Simulation summary

BaCa₅Te₆ (C2/m, #12), tellurium monovacancy (V(Te)), Wyckoff 8j, x = 0.24, y = 0.33, z = 0.74 by HSE06 hybrid DFT (remark: further charges may be stable) → (+2/+1) level relative to the valence band maximum 1.34 eV, (+2/+1) level's depth below the conduction band minimum 0.92 eV, (+1/0) level relative to the valence band maximum 2.04 eV, (+1/0) level's depth below the conduction band minimum 0.22 eV
zinc oxysulfate (P2₁/m, #11), fluorine replacing oxygen (F(O)), 2e site (0.13, 0.25, 0.01) by DD-RSH-CAM → (+1/-1) level relative to the valence band maximum 6.42 eV, (+1/-1) level's depth below the conduction band minimum 1.92 eV
Ba₂MgC₆O₆N₆ (R3̄, #148), sulfur replacing nitrogen (S(N)) by HSE06 hybrid DFT → (+1/0) level relative to the valence band maximum 4.08 eV, (+1/0) level's depth below the conduction band minimum 1.62 eV, (0/-1) level relative to the valence band maximum 4.98 eV, (0/-1) level's depth below the conduction band minimum 0.72 eV
γ-Si3N4 (Fd-3m), B on Si's site, site 8a at 0.12 0.12 0.12 by HSE06 hybrid DFT → (+1/0) level relative to the valence band maximum 0.37 eV, (+1/0) level's depth below the conduction band minimum 4.38 eV, (0/-1) level relative to the valence band maximum 0.47 eV, (0/-1) level's depth below the conduction band minimum 4.28 eV
monoclinic Ba₂BiTaO₆, interstitial hydrogen atom (Hᵢ) by r2SCAN with HSE06 band edges (remark: The perfect crystal gains by a distortion that a defect or a carrier set off in another calculation, so it is probably unstable at 0 K, and these numbers are for the undistorted form) → (+1/-1) level relative to the valence band maximum 2.25 eV, (+1/-1) level's depth below the conduction band minimum 1.28 eV
C₂₀H₁₀BF₂N₃S₄ (P1̄, #2), hydrogen monovacancy (V(H)), 2i Wyckoff site with reduced coordinates (0.34, 0.01, 0.49) by r2SCAN+rVV10 with HSE06 band edges → (0/-1) level relative to the valence band maximum 1.67 eV, (0/-1) level's depth below the conduction band minimum 0.72 eV
Ag₃BiO₃ (I4₁, #80), nitrogen replacing oxygen (N(O)), Wyck. 8b, frac. coords. 0.04 0.91 0.66 by r2SCAN with HSE06 band edges → (0/-1) level relative to the valence band maximum 1.10 eV, (0/-1) level's depth below the conduction band minimum 1.52 eV
HfSiO4 (I41/amd), B on Si's site next to interstitial H by HSE06 hybrid DFT → (+1/0) level relative to the valence band maximum 0.60 eV, (+1/0) level's depth below the conduction band minimum 6.64 eV, (0/-2) level relative to the valence band maximum 5.76 eV, (0/-2) level's depth below the conduction band minimum 1.48 eV